Simulation summary

According to scalar-relativistic r2SCAN, the Si + Pt system (two neutral atoms in free space) (lowest-lying state found, unrestricted orbitals) has an expectation value of the total spin-squared operator S² at r = 0.25 Å of 2.01, an expectation value of the total spin-squared operator S² at r = 0.3 Å of 2.01, an expectation value of the total spin-squared operator S² at r = 0.35 Å of 2.01, an expectation value of the total spin-squared operator S² at r = 0.4 Å of 2.01, an expectation value of the total spin-squared operator S² at r = 0.45 Å of 2.01 and an expectation value of the total spin-squared operator S² at r = 0.5 Å of 2.01.
According to PBEsol ΔSCF on r2SCAN+rVV10 geometries, a surface O atom (bonded to 5 Mg, and to Si of the adsorbate; 0.2 Å above the adsorbate-free surface's top heavy atom) beside intact adsorbed SiF4 on pristine MgO (100) facet (adsorbed at a surface density of 0.71 × 10¹⁴ per cm²) (remark: its lab check passed, but had no case like this) has an O 1s binding energy (referenced to the vacuum level of the adsorbate-free surface, calibrated to one measured line) of 536.37 eV and an O 1s chemical shift referenced to the substrate's own O 1s line of 2.33 eV.
According to rev-vdW-DF2, Cl_Zr in ZrSi2(021) (Si-terminated, site depth 4.3 Å) (axes c < a < b, Cl relaxes off the site) has a vertical position of Cl above the clean surface's outermost atoms of -4.68 Å, an off-site displacement of Cl of 1.09 Å, a minimum Cl–Si interatomic distance of 2.44 Å, an atoms-in-molecules (AIM) charge of chlorine of -0.79 e and a largest shift in a host atom's position of 0.57 Å.
According to HSE06 on r2SCAN geometries, an O atom (bonded to 2 In and 1 Ga; 2.64 Å from the defect) at interstitial H (charge -1; as H on metal; nearest metals Ga at 1.8 Å, In at 1.9 Å, Ga at 2.7 Å, Zn at 3.0 Å and In at 3.1 Å) in amorphous InGaZnO4 (remark: such values missed their lab check; a learned potential made the glass; usually not the lowest form at this charge) has a C_Q (e²qQ/h) of ¹⁷O of 4.46 MHz.
According to RPBE, an O vacancy near the interface of SiO2 on Si0.75Ge0.25(001) strained to Si (5.7 Å into the amorphous SiO2 from interface 1, total charge 0, reaction: Si-Si + H2O → Si-OH + H-Si) (remark: one path at one site in one model; not checked against measurements) has a barrier for the forward reaction of 2.07 eV, a reverse energy barrier of 2.88 eV and a reaction energy ΔEr (EFS − EIS) of -0.81 eV.
At the r²SCAN level, an O vacancy holding two H in amorphous Ga-Zn oxide (Ga:Zn = 1:1) (Fermi level at the conduction band minimum, against ½O2 and ½H2) (remark: a learned potential made the glass; not checked against measurements) shows a site-to-site standard deviation of the formation energy in charge state +2 of 0.50 eV and a site-to-site standard deviation of the formation energy in charge state 0 of 0.36 eV.
At the HSE level, a Si_i center in zinc-blende Si0.5Ge0.5 (an ordered alloy, charge +1, spin 1/2, about C1 symmetry, nucleus: Si with 5 Ge at 2.37 to 2.69 Å, 4.88 Å from the atom with the most spin) (remark: this charge is never the stable one; sensitive to the k-mesh; rough, as it's sensitive to the k-mesh; the isotropic part lacks core polarization) shows a ²⁹Si principal hyperfine coupling constant (smallest in magnitude) of -16.3 MHz, an intermediate-magnitude principal value of the ²⁹Si hyperfine tensor of -18.3 MHz and a ²⁹Si HF tensor principal value Aii (largest in magnitude) of -27.8 MHz.
According to rev-vdW-DF2, an ordered monolayer of the carboxylic acid C5H10O2 (R-COOH → RCOO* + H*, R = butyl, H* on a surface anion) on clean (0001) facet of α-phase Al2O3 (remark: not checked against measurements; a small difference, which magnifies errors; at one density or more, a surface atom has sunk, which raises the work function, and another form may be as low) has an energy change per molecule added on taking the packing density from 2.56 to 3.41 per nm² (negative if energy is released) of -2.1 eV and an energy change per molecule added on taking the packing density from 3.41 to 5.11 per nm² (negative if energy is released) of -2.3 eV.